Calculated properties

According to r2SCAN+rVV10, Cl replacing one S atom in isolated 1L pentagonal PdS2 (remark: such values missed their lab check) has a (0/−) defect level above the top of the valence band of 1.29 eV, a (0/−) defect level below the bottom of the conduction band of 0.15 eV and a position of the 0/-1 defect transition level relative to E_vac of -4.46 eV.